Formula; Symmetry; Functional; Calculated E_gap [eV]
Sr2Sn4TeS5; C2; HSE06; 1.37